Relaxed structures from a DFT study of Sc substituting for Al at the coincidence interface of Al3Sc(111) with N-terminated wurtzite AlN(000-1)

They can include metastable forms and reference structures, such as a clean host or a free molecule. Learned potentials proposed many of the starting structures, and made any amorphous part.

A slab (Al132N52Sc28, net moment 6.4 μB), relaxed in r2SCAN with the first 42 atoms held:
212
Lattice="11.5584 0 0 -5.7792 10.0099 0 0 0 37.7" pbc="T T F"
N 8.093 0.797 13.529
N -0.288 1.554 13.53
Al 9.463 2.091 13.466
N 9.018 3.924 13.533
N 5.02 0.044 13.587
N 2.839 2.342 13.647
N 5.932 3.157 13.574
N 0.586 4.606 13.583
N 3.678 5.422 13.57
N 6.767 6.238 13.65
N -1.651 6.96 13.588
N 1.432 7.695 13.643
N 4.521 8.515 13.576
N -3.883 9.276 13.588
Al 3.24 0.523 14.183
Al 6.345 1.363 14.18
Al 1.031 2.829 14.208
Al 4.173 3.673 14.19
Al 7.252 4.425 14.202
Al -1.172 5.153 14.186
Al 1.919 5.875 14.188
Al 4.947 6.727 14.184
Al -3.413 7.491 14.183
Al -0.34 8.261 14.179
Al 2.761 9.023 14.195
Al 5.872 9.765 14.184
Al -2.12 7.066 16.731
Al -3.563 9.593 16.725
Al -0.656 9.577 16.728
Al 6.552 2.018 16.8
Al 0.74 2.106 16.828
Sc 3.612 2.074 16.824
Al 5.075 4.538 16.765
Al 7.989 4.525 16.83
Al -0.712 4.599 16.801
Al 2.209 4.629 16.763
Sc 6.587 7.032 16.822
Sc 0.801 7.121 16.827
Al 3.72 7.064 16.758
Al 2.271 9.589 16.826
Al 5.16 9.605 16.795
Sc 9.444 2.069 16.915
N 3.24 0.551 6.541
N 4.124 3.631 6.534
N 1.892 5.927 6.54
N 5.008 6.716 6.5
N -3.433 7.481 6.542
N -0.328 8.248 6.519
N 6.351 1.312 6.553
N 0.997 2.846 6.591
N 7.237 4.399 6.554
N -1.214 5.17 6.565
N 2.786 9.017 6.56
N 5.895 9.795 6.617
Al 5.07 0.016 6.835
N 9.461 2.09 6.814
Al 0.518 4.605 6.85
Al -1.601 6.952 6.843
Al 4.616 8.488 6.845
Al 8.087 0.833 6.874
Al -0.297 1.562 6.86
Al 2.733 2.362 6.863
Al 5.918 3.053 6.857
Al 9.06 3.91 6.875
Al 3.72 5.473 6.853
Al 6.728 6.217 6.851
Al 1.393 7.745 6.859
Al -3.928 9.295 6.878
N 4.981 0.037 8.81
Al 9.452 2.083 8.834
N 2.843 2.329 8.798
N 5.895 3.166 8.797
N 0.59 4.684 8.816
N 3.657 5.402 8.799
N 6.806 6.215 8.793
N -1.682 6.985 8.814
N 1.465 7.715 8.797
N 4.523 8.494 8.816
N -3.842 9.263 8.815
N 8.103 0.757 8.889
N 8.976 3.917 8.889
N -0.308 1.581 8.968
Al 6.318 1.326 9.183
Al 1.042 2.874 9.185
Al -1.202 5.192 9.195
Al 5 6.709 9.203
Al -0.335 8.254 9.206
Al 5.893 9.766 9.171
Al 3.244 0.541 9.296
Al 4.125 3.63 9.287
Al 7.218 4.434 9.29
Al 1.899 5.936 9.291
Al -3.424 7.479 9.295
Al 2.778 8.988 9.296
N 6.309 1.343 11.149
N 3.227 0.55 11.217
N 1.07 2.87 11.162
N 4.128 3.632 11.203
N 7.208 4.443 11.202
N -1.182 5.19 11.159
N 1.904 5.94 11.21
N 5.007 6.704 11.169
N -3.436 7.474 11.218
N -0.318 8.253 11.18
N 2.762 8.981 11.209
N 5.908 9.738 11.151
Al 8.073 0.78 11.543
Al -0.274 1.557 11.458
N 9.448 2.096 11.455
Al 5.014 0.041 11.64
Al 9.009 3.948 11.551
Al 0.578 4.636 11.643
Al -1.644 6.965 11.643
Al 4.556 8.501 11.639
Al 2.809 2.349 11.678
Al 5.908 3.131 11.656
Al 3.682 5.429 11.652
Al 6.768 6.224 11.681
Al 1.435 7.714 11.678
Al -3.891 9.273 11.657
Sc 0.805 0.428 19.223
Al 3.675 0.387 19.169
Sc 6.567 0.367 19.22
Al 9.471 0.384 19.202
Al -0.663 2.931 19.206
Al 2.207 2.933 19.171
Al 5.119 2.894 19.152
Al 7.976 2.897 19.205
Sc -2.148 5.419 19.224
Al 0.766 5.408 19.151
Sc 3.67 5.409 19.225
Al 6.543 5.382 19.173
Al -3.547 7.926 19.172
Al -0.683 7.912 19.168
Al 2.255 7.909 19.17
Al 5.121 7.923 19.151
Sc 0.781 3.753 21.548
Al -0.653 1.238 21.568
Al 2.226 1.241 21.56
Al 5.114 1.232 21.552
Al 8.004 1.232 21.564
Al -2.116 3.748 21.569
Al 3.667 3.744 21.559
Sc 6.548 3.732 21.556
Al -3.561 6.242 21.564
Al -0.672 6.244 21.554
Al 2.234 6.24 21.556
Al 5.117 6.239 21.564
Al -4.993 8.748 21.561
Sc -2.107 8.744 21.554
Al 0.784 8.74 21.552
Sc 3.677 8.739 21.552
Al 0.781 2.069 23.918
Sc 3.677 2.069 23.922
Al 6.567 2.077 23.934
Sc 9.451 2.074 23.931
Al -0.668 4.573 23.925
Al 2.233 4.575 23.916
Al 5.117 4.575 23.922
Al 8.001 4.571 23.931
Al -2.114 7.074 23.923
Sc 0.781 7.078 23.91
Al 3.679 7.068 23.912
Sc 6.564 7.075 23.945
Al -3.555 9.578 23.917
Al -0.659 9.582 23.923
Al 2.231 9.581 23.924
Al 5.122 9.58 23.92
Sc 0.789 0.396 26.279
Al 3.672 0.38 26.277
Sc 6.587 0.417 26.267
Al 9.469 0.419 26.302
Al -0.686 2.894 26.311
Al 2.243 2.894 26.273
Al 5.137 2.918 26.295
Al 8.013 2.917 26.325
Sc -2.113 5.407 26.282
Al 0.783 5.422 26.267
Sc 3.677 5.408 26.292
Al 6.567 5.381 26.318
Al -3.552 7.91 26.335
Al -0.687 7.921 26.271
Al 2.235 7.907 26.253
Al 5.125 7.906 26.305
Al 5.034 1.287 28.518
Al 0.769 8.636 28.48
Sc 0.809 3.752 28.553
Al -0.657 6.245 28.637
Sc 3.628 8.716 28.611
Al -0.617 1.223 28.741
Al 2.201 1.231 28.685
Al 8.206 1.321 28.734
Al 3.677 3.757 28.69
Al -3.563 6.222 28.69
Al 2.238 6.214 28.679
Al 5.104 6.211 28.699
Al -5.054 8.783 28.741
Sc 6.562 3.7 28.778
Al -2.067 3.755 28.773
Sc -2.09 8.773 28.754
Al 6.474 0.309 30.538
Sc 0.773 7.254 30.944
Sc 3.794 1.97 30.957
Al 0.774 2.126 31.042
Al -0.489 4.625 31.016
Al -2.131 6.791 30.952
Al 3.662 6.967 31.046
Sc 6.537 7.027 31.042
Al 2.226 4.581 31.093
Al 4.914 4.609 31.09
Al -3.901 9.657 31.076
Sc 4.726 9.802 31.246

A slab (Al132N52Sc28, net moment 6.4 μB), relaxed in r2SCAN with the first 42 atoms held:
212
Lattice="11.5584 0 0 -5.7792 10.0099 0 0 0 37.7" pbc="T T F"
N 8.093 0.797 13.529
N -0.288 1.554 13.53
Al 9.463 2.091 13.466
N 9.018 3.924 13.533
N 5.02 0.044 13.587
N 2.839 2.342 13.647
N 5.932 3.157 13.574
N 0.586 4.606 13.583
N 3.678 5.422 13.57
N 6.767 6.238 13.65
N -1.651 6.96 13.588
N 1.432 7.695 13.643
N 4.521 8.515 13.576
N -3.883 9.276 13.588
Al 3.24 0.523 14.183
Al 6.345 1.363 14.18
Al 1.031 2.829 14.208
Al 4.173 3.673 14.19
Al 7.252 4.425 14.202
Al -1.172 5.153 14.186
Al 1.919 5.875 14.188
Al 4.947 6.727 14.184
Al -3.413 7.491 14.183
Al -0.34 8.261 14.179
Al 2.761 9.023 14.195
Al 5.872 9.765 14.184
Al -2.12 7.066 16.731
Al -3.563 9.593 16.725
Al -0.656 9.577 16.728
Al 6.552 2.018 16.8
Al 0.74 2.106 16.828
Sc 3.612 2.074 16.824
Al 5.075 4.538 16.765
Al 7.989 4.525 16.83
Al -0.712 4.599 16.801
Al 2.209 4.629 16.763
Sc 6.587 7.032 16.822
Sc 0.801 7.121 16.827
Al 3.72 7.064 16.758
Al 2.271 9.589 16.826
Al 5.16 9.605 16.795
Sc 9.444 2.069 16.915
N 3.24 0.55 6.542
N 4.124 3.631 6.534
N 1.892 5.927 6.54
N 5.008 6.716 6.501
N -3.433 7.481 6.542
N -0.328 8.248 6.52
N 6.351 1.312 6.553
N 0.998 2.846 6.59
N 7.237 4.399 6.554
N -1.214 5.17 6.566
N 2.786 9.017 6.56
N 5.895 9.795 6.615
Al 5.07 0.016 6.836
N 9.461 2.09 6.814
Al 0.518 4.604 6.849
Al -1.601 6.952 6.843
Al 4.616 8.488 6.845
Al 8.087 0.833 6.873
Al -0.296 1.562 6.859
Al 2.733 2.363 6.863
Al 5.918 3.054 6.857
Al 9.06 3.909 6.875
Al 3.72 5.473 6.853
Al 6.728 6.217 6.851
Al 1.393 7.745 6.859
Al -3.928 9.295 6.878
N 4.981 0.037 8.81
Al 9.452 2.083 8.833
N 2.843 2.329 8.798
N 5.895 3.166 8.797
N 0.59 4.684 8.816
N 3.657 5.402 8.799
N 6.806 6.215 8.793
N -1.682 6.985 8.814
N 1.465 7.715 8.797
N 4.523 8.494 8.816
N -3.842 9.263 8.815
N 8.104 0.757 8.889
N 8.976 3.917 8.889
N -0.308 1.581 8.966
Al 6.318 1.326 9.183
Al 1.042 2.874 9.186
Al -1.202 5.192 9.195
Al 5 6.709 9.203
Al -0.334 8.254 9.205
Al 5.893 9.766 9.172
Al 3.244 0.541 9.295
Al 4.125 3.63 9.287
Al 7.218 4.434 9.29
Al 1.899 5.936 9.291
Al -3.424 7.479 9.295
Al 2.779 8.988 9.296
N 6.309 1.343 11.149
N 3.227 0.55 11.217
N 1.07 2.87 11.162
N 4.128 3.632 11.203
N 7.208 4.443 11.202
N -1.181 5.19 11.159
N 1.904 5.939 11.21
N 5.007 6.704 11.169
N -3.436 7.475 11.218
N -0.317 8.253 11.18
N 2.762 8.981 11.209
N 5.908 9.738 11.151
Al 8.073 0.78 11.543
Al -0.274 1.557 11.459
N 9.448 2.096 11.456
Al 5.014 0.041 11.64
Al 9.009 3.947 11.551
Al 0.578 4.636 11.643
Al -1.644 6.965 11.643
Al 4.556 8.501 11.639
Al 2.809 2.349 11.678
Al 5.908 3.13 11.656
Al 3.682 5.429 11.652
Al 6.768 6.224 11.681
Al 1.436 7.714 11.678
Al -3.891 9.273 11.657
Sc 0.805 0.429 19.223
Al 3.675 0.388 19.168
Sc 6.567 0.367 19.22
Al 9.471 0.384 19.203
Al -0.662 2.932 19.206
Al 2.207 2.933 19.172
Al 5.119 2.895 19.151
Al 7.976 2.897 19.206
Sc -2.148 5.419 19.226
Al 0.766 5.408 19.151
Sc 3.67 5.409 19.224
Al 6.543 5.382 19.172
Al -3.547 7.926 19.169
Al -0.683 7.911 19.167
Al 2.255 7.909 19.17
Al 5.121 7.924 19.15
Al 5.111 1.233 21.549
Sc -2.108 8.745 21.545
Al -0.652 1.238 21.571
Al 2.224 1.242 21.559
Al 8.005 1.233 21.565
Al -2.115 3.747 21.572
Al 3.666 3.745 21.558
Sc 6.548 3.734 21.557
Sc 0.782 3.753 21.554
Al -3.559 6.241 21.566
Al -0.672 6.244 21.555
Al 2.234 6.241 21.557
Al 5.117 6.239 21.564
Al -4.993 8.749 21.561
Al 0.784 8.74 21.552
Sc 3.678 8.739 21.55
Al 0.779 2.073 23.93
Sc 3.667 2.078 23.916
Al 6.564 2.084 23.93
Sc 9.455 2.073 23.937
Al -0.662 4.57 23.94
Al 2.226 4.575 23.928
Al 5.115 4.578 23.923
Al 8.009 4.571 23.934
Al -2.111 7.068 23.915
Sc 0.784 7.074 23.911
Al 3.68 7.069 23.914
Sc 6.565 7.072 23.945
Al -3.561 9.58 23.908
Al -0.662 9.584 23.906
Al 2.23 9.584 23.917
Al 5.122 9.581 23.92
Al 3.653 0.398 26.244
Sc 6.56 0.42 26.243
Al -0.675 7.915 26.241
Sc 0.783 0.39 26.29
Al 9.464 0.415 26.306
Al -0.68 2.893 26.342
Al 2.235 2.895 26.311
Al 5.125 2.931 26.277
Al 8.005 2.913 26.32
Sc -2.094 5.399 26.307
Al 0.788 5.421 26.289
Sc 3.677 5.413 26.296
Al 6.578 5.376 26.323
Al -3.538 7.902 26.3
Al 2.245 7.913 26.252
Al 5.12 7.908 26.299
Al 4.969 1.318 28.477
Al 0.788 8.682 28.461
Al 8.15 1.325 28.64
Sc 0.787 3.77 28.638
Sc 3.653 8.73 28.624
Sc -2.065 8.791 28.62
Al 3.657 3.792 28.711
Al -3.494 6.193 28.711
Al 5.131 6.21 28.684
Al -0.645 6.298 28.668
Al 2.255 6.258 28.698
Al -4.979 8.727 28.688
Al -0.659 1.208 28.802
Al 2.158 1.228 28.764
Sc 6.551 3.691 28.776
Al -2.062 3.715 28.879
Al 6.416 0.402 30.477
Sc 3.82 2.01 30.985
Al 3.72 7.005 31.008
Sc 6.619 6.957 31.014
Al -2.096 7.067 30.953
Sc 0.819 7.424 30.95
Al 5.202 9.482 30.979
Al 2.254 4.617 31.127
Al 4.955 4.658 31.079
Al -0.53 4.862 31.063
Al -3.653 9.606 31.092
Sc 0.588 2.153 31.339

A slab (Al132N52Sc28, net moment 5.4 μB), relaxed in r2SCAN with the first 42 atoms held:
212
Lattice="11.5584 0 0 -5.7792 10.0099 0 0 0 37.7" pbc="T T F"
N 8.093 0.797 13.529
N -0.288 1.554 13.53
Al 9.463 2.091 13.466
N 9.018 3.924 13.533
N 5.02 0.044 13.587
N 2.839 2.342 13.647
N 5.932 3.157 13.574
N 0.586 4.606 13.583
N 3.678 5.422 13.57
N 6.767 6.238 13.65
N -1.651 6.96 13.588
N 1.432 7.695 13.643
N 4.521 8.515 13.576
N -3.883 9.276 13.588
Al 3.24 0.523 14.183
Al 6.345 1.363 14.18
Al 1.031 2.829 14.208
Al 4.173 3.673 14.19
Al 7.252 4.425 14.202
Al -1.172 5.153 14.186
Al 1.919 5.875 14.188
Al 4.947 6.727 14.184
Al -3.413 7.491 14.183
Al -0.34 8.261 14.179
Al 2.761 9.023 14.195
Al 5.872 9.765 14.184
Al -2.12 7.066 16.731
Al -3.563 9.593 16.725
Al -0.656 9.577 16.728
Al 6.552 2.018 16.8
Al 0.74 2.106 16.828
Sc 3.612 2.074 16.824
Al 5.075 4.538 16.765
Al 7.989 4.525 16.83
Al -0.712 4.599 16.801
Al 2.209 4.629 16.763
Sc 6.587 7.032 16.822
Sc 0.801 7.121 16.827
Al 3.72 7.064 16.758
Al 2.271 9.589 16.826
Al 5.16 9.605 16.795
Sc 9.444 2.069 16.915
N 3.24 0.551 6.541
N 4.124 3.631 6.534
N 1.892 5.927 6.54
N 5.008 6.716 6.501
N -3.432 7.481 6.542
N -0.328 8.248 6.52
N 6.351 1.312 6.553
N 0.998 2.846 6.588
N 7.237 4.399 6.554
N -1.213 5.17 6.564
N 2.786 9.017 6.559
N 5.895 9.795 6.612
Al 5.07 0.016 6.835
N 9.461 2.09 6.813
Al 0.519 4.604 6.849
Al -1.601 6.952 6.842
Al 4.616 8.488 6.844
Al 8.087 0.833 6.873
Al -0.296 1.562 6.858
Al 2.733 2.363 6.863
Al 5.918 3.054 6.857
Al 9.06 3.909 6.874
Al 3.721 5.473 6.853
Al 6.728 6.217 6.851
Al 1.394 7.744 6.859
Al -3.929 9.295 6.877
N 4.981 0.037 8.81
Al 9.453 2.083 8.831
N 2.842 2.329 8.798
N 5.895 3.166 8.797
N 0.59 4.684 8.815
N 3.657 5.402 8.799
N 6.806 6.215 8.793
N -1.682 6.985 8.814
N 1.465 7.715 8.797
N 4.524 8.495 8.816
N -3.842 9.263 8.814
N 8.104 0.757 8.888
N 8.976 3.917 8.888
N -0.307 1.581 8.962
Al 6.319 1.326 9.182
Al 1.042 2.874 9.186
Al -1.202 5.192 9.196
Al 5.001 6.709 9.203
Al -0.334 8.254 9.204
Al 5.893 9.767 9.173
Al 3.244 0.541 9.295
Al 4.126 3.63 9.287
Al 7.219 4.434 9.29
Al 1.899 5.936 9.291
Al -3.424 7.479 9.295
Al 2.779 8.988 9.295
N 6.309 1.343 11.148
N 3.227 0.55 11.217
N 1.07 2.87 11.162
N 4.128 3.632 11.203
N 7.208 4.442 11.202
N -1.182 5.19 11.159
N 1.904 5.939 11.209
N 5.007 6.704 11.169
N -3.436 7.475 11.218
N -0.317 8.253 11.179
N 2.763 8.981 11.209
N 5.909 9.739 11.151
Al 8.074 0.78 11.544
Al -0.273 1.557 11.463
N 9.449 2.096 11.456
Al 5.015 0.04 11.639
Al 9.009 3.947 11.552
Al 0.578 4.636 11.643
Al -1.644 6.965 11.643
Al 4.556 8.501 11.639
Al 2.809 2.349 11.678
Al 5.908 3.13 11.656
Al 3.682 5.429 11.652
Al 6.768 6.224 11.681
Al 1.436 7.714 11.678
Al -3.891 9.273 11.657
Al 5.121 7.923 19.15
Sc 0.805 0.429 19.223
Al 3.675 0.389 19.169
Sc 6.567 0.367 19.22
Al 9.471 0.384 19.202
Al -0.662 2.932 19.207
Al 2.207 2.933 19.173
Al 5.119 2.895 19.151
Al 7.976 2.897 19.205
Sc -2.148 5.419 19.224
Al 0.766 5.408 19.152
Sc 3.669 5.409 19.224
Al 6.543 5.381 19.171
Al -3.548 7.926 19.169
Al -0.684 7.911 19.167
Al 2.255 7.909 19.17
Sc -2.108 8.745 21.548
Sc 3.677 8.739 21.549
Al -0.654 1.24 21.569
Al 2.224 1.243 21.56
Al 5.112 1.233 21.551
Al 8.005 1.233 21.565
Al -2.114 3.748 21.571
Al 3.665 3.745 21.559
Sc 6.547 3.733 21.554
Sc 0.782 3.752 21.555
Al -3.56 6.241 21.562
Al -0.671 6.244 21.554
Al 2.233 6.241 21.558
Al 5.114 6.239 21.562
Al -4.995 8.749 21.559
Al 0.785 8.739 21.553
Al 0.779 2.074 23.931
Sc 3.665 2.079 23.922
Al 6.564 2.08 23.925
Sc 9.457 2.076 23.938
Al -0.659 4.569 23.938
Al 2.226 4.577 23.934
Al 5.11 4.579 23.923
Al 8.004 4.573 23.924
Al -2.11 7.069 23.911
Sc 0.786 7.072 23.915
Al 3.677 7.066 23.915
Sc 6.561 7.074 23.938
Al -3.561 9.582 23.909
Al -0.657 9.585 23.906
Al 2.235 9.58 23.921
Al 5.119 9.581 23.919
Al 3.664 0.391 26.245
Sc 6.57 0.418 26.244
Al -0.667 7.917 26.239
Sc 0.782 0.396 26.286
Al 9.467 0.413 26.306
Al -0.677 2.9 26.343
Al 2.225 2.898 26.326
Al 5.12 2.932 26.277
Al 8.006 2.918 26.31
Sc -2.103 5.409 26.279
Al 0.789 5.419 26.311
Sc 3.672 5.41 26.311
Al 6.565 5.385 26.305
Al -3.543 7.908 26.294
Al 2.248 7.907 26.26
Al 5.112 7.912 26.296
Al 5.012 1.32 28.474
Al 0.807 8.645 28.462
Al -3.534 6.213 28.646
Al -0.655 6.277 28.632
Sc 3.662 8.739 28.64
Sc -2.044 8.781 28.629
Al 2.197 1.208 28.703
Al 8.158 1.333 28.651
Sc 0.771 3.743 28.679
Sc 6.559 3.718 28.73
Al 5.096 6.207 28.691
Al -4.98 8.714 28.657
Al -0.656 1.214 28.834
Al -2.09 3.757 28.812
Al 3.641 3.766 28.784
Al 2.248 6.215 28.777
Al 6.444 0.355 30.473
Al -2.192 6.944 30.927
Sc 3.882 1.864 30.993
Al 4.958 4.562 31.032
Al -0.598 4.786 30.994
Sc 6.567 6.904 30.997
Sc 0.736 7.383 30.971
Al -3.634 9.448 31.039
Al 5.262 9.498 30.972
Al 0.887 1.921 31.112
Al 3.67 7.018 31.061
Sc 2.18 4.537 31.531

A slab (Al132N52Sc28, net moment 3.5 μB), relaxed in r2SCAN with the first 42 atoms held:
212
Lattice="11.5584 0 0 -5.7792 10.0099 0 0 0 37.7" pbc="T T F"
N 8.093 0.797 13.529
N -0.288 1.554 13.53
Al 9.463 2.091 13.466
N 9.018 3.924 13.533
N 5.02 0.044 13.587
N 2.839 2.342 13.647
N 5.932 3.157 13.574
N 0.586 4.606 13.583
N 3.678 5.422 13.57
N 6.767 6.238 13.65
N -1.651 6.96 13.588
N 1.432 7.695 13.643
N 4.521 8.515 13.576
N -3.883 9.276 13.588
Al 3.24 0.523 14.183
Al 6.345 1.363 14.18
Al 1.031 2.829 14.208
Al 4.173 3.673 14.19
Al 7.252 4.425 14.202
Al -1.172 5.153 14.186
Al 1.919 5.875 14.188
Al 4.947 6.727 14.184
Al -3.413 7.491 14.183
Al -0.34 8.261 14.179
Al 2.761 9.023 14.195
Al 5.872 9.765 14.184
Al -2.12 7.066 16.731
Al -3.563 9.593 16.725
Al -0.656 9.577 16.728
Al 6.552 2.018 16.8
Al 0.74 2.106 16.828
Sc 3.612 2.074 16.824
Al 5.075 4.538 16.765
Al 7.989 4.525 16.83
Al -0.712 4.599 16.801
Al 2.209 4.629 16.763
Sc 6.587 7.032 16.822
Sc 0.801 7.121 16.827
Al 3.72 7.064 16.758
Al 2.271 9.589 16.826
Al 5.16 9.605 16.795
Sc 9.444 2.069 16.915
Sc 1.472 1.057 5.143
N 3.114 0.595 6.266
N 1.043 2.724 6.274
N -5.548 9.893 6.277
N 4.145 3.662 6.529
N -1.19 5.129 6.531
N 1.911 5.92 6.506
N 5.035 6.758 6.506
N -3.408 7.462 6.524
N -0.339 8.26 6.51
N 6.319 1.324 6.598
N 7.241 4.41 6.574
N 2.808 9.049 6.561
Al 4.963 0.101 6.801
N 9.434 2.084 6.844
Al 0.542 4.581 6.786
Al 3.76 5.432 6.841
Al 6.799 6.261 6.846
Al -1.682 6.893 6.835
Al 1.505 7.784 6.841
Al 4.58 8.551 6.783
Al 8.069 0.786 6.877
Al 2.88 2.435 6.937
Al 5.869 3.096 6.86
Al 9.053 3.908 6.901
Al -3.834 9.169 6.944
Al -0.369 1.582 6.986
N 0.631 4.605 8.745
N 4.947 0.009 8.759
N 2.807 2.33 8.819
N 5.919 3.162 8.827
N 3.666 5.471 8.806
N 6.792 6.194 8.809
N -1.62 6.979 8.805
N 1.424 7.701 8.774
N 4.623 8.542 8.764
N -3.872 9.288 8.828
N -0.271 1.57 8.891
Al 9.43 2.093 8.907
N 8.993 3.929 8.907
N 8.097 0.784 8.962
Al 6.302 1.327 9.157
Al 4.138 3.665 9.214
Al -1.161 5.18 9.176
Al 5.023 6.739 9.218
Al -3.41 7.463 9.214
Al 2.805 8.988 9.16
Al 3.227 0.545 9.308
Al 1.061 2.857 9.308
Al 7.219 4.43 9.303
Al 1.898 5.929 9.267
Al -0.329 8.254 9.271
Al -5.636 9.772 9.309
N 6.292 1.335 11.144
N -1.157 5.189 11.147
N 2.78 8.962 11.147
N 3.233 0.551 11.22
N 1.063 2.862 11.208
N 4.127 3.643 11.175
N 7.22 4.443 11.217
N 1.896 5.933 11.193
N 5.014 6.722 11.178
N -3.421 7.475 11.183
N -0.312 8.263 11.201
N 5.913 9.757 11.205
N 9.473 2.095 11.429
Al 8.078 0.77 11.451
Al 9.02 3.954 11.543
Al -0.259 1.557 11.584
Al 5.905 3.13 11.637
Al 3.686 5.433 11.635
Al -1.64 6.963 11.637
Al 5.02 0.047 11.662
Al 2.834 2.357 11.683
Al 0.582 4.646 11.67
Al 6.779 6.229 11.667
Al 1.453 7.718 11.666
Al 4.544 8.5 11.653
Al -3.869 9.26 11.664
Sc 0.805 0.428 19.22
Al 3.676 0.388 19.168
Sc 6.568 0.367 19.221
Al 9.471 0.384 19.203
Al -0.662 2.932 19.204
Al 2.208 2.934 19.169
Al 5.119 2.895 19.151
Al 7.977 2.896 19.204
Sc -2.147 5.419 19.224
Al 0.767 5.409 19.151
Sc 3.67 5.41 19.224
Al 6.544 5.381 19.172
Al -3.547 7.925 19.171
Al -0.684 7.912 19.167
Al 2.256 7.909 19.172
Al 5.121 7.923 19.153
Sc 0.783 3.752 21.544
Al -0.654 1.237 21.568
Al 2.226 1.242 21.555
Al 5.114 1.232 21.551
Al 8.005 1.232 21.566
Al -2.114 3.749 21.569
Al 3.667 3.746 21.556
Sc 6.548 3.732 21.557
Al -3.56 6.242 21.562
Al -0.67 6.245 21.553
Al 2.234 6.242 21.559
Al 5.117 6.24 21.562
Al -4.993 8.747 21.559
Sc -2.107 8.746 21.553
Al 0.785 8.741 21.555
Sc 3.677 8.74 21.556
Al 0.782 2.07 23.916
Sc 3.674 2.073 23.914
Al 6.564 2.079 23.938
Sc 9.45 2.072 23.936
Al -0.668 4.575 23.916
Al 2.233 4.58 23.914
Al 5.113 4.581 23.92
Al 8.002 4.573 23.927
Al -2.113 7.074 23.914
Sc 0.783 7.084 23.918
Al 3.679 7.071 23.915
Sc 6.564 7.075 23.943
Al -3.558 9.578 23.913
Al -0.662 9.583 23.924
Al 2.228 9.585 23.932
Al 5.12 9.579 23.925
Sc 0.783 0.402 26.265
Al 3.662 0.38 26.267
Sc 6.564 0.421 26.275
Al 9.461 0.417 26.326
Al -0.682 2.9 26.293
Al 2.254 2.888 26.278
Al 5.126 2.934 26.284
Al 8.001 2.919 26.33
Sc -2.104 5.403 26.271
Al 0.787 5.431 26.258
Sc 3.674 5.417 26.291
Al 6.567 5.393 26.322
Al -3.53 7.912 26.313
Al -0.682 7.919 26.275
Al 2.256 7.927 26.28
Al 5.125 7.914 26.324
Al 4.956 1.319 28.5
Sc 0.802 3.761 28.526
Al 0.791 8.64 28.494
Al -0.651 6.235 28.636
Al -4.964 8.716 28.631
Al 2.169 1.223 28.697
Al -0.675 1.278 28.739
Al 8.142 1.346 28.707
Al 3.66 3.802 28.696
Al -3.551 6.226 28.68
Al 5.104 6.231 28.703
Al 2.246 6.25 28.68
Sc 3.675 8.765 28.712
Sc 6.534 3.718 28.778
Al -2.076 3.761 28.773
Sc -2.064 8.756 28.771
Al 6.365 0.342 30.496
Sc 3.767 2.028 30.952
Al 0.828 2.191 31.018
Al -0.459 4.63 30.966
Al -2.088 6.709 30.956
Al 3.684 6.999 31.044
Sc 6.564 7.048 31.015
Sc 0.759 7.265 30.962
Al 5.617 9.722 30.955
Al 2.236 4.607 31.1
Al 4.936 4.643 31.112
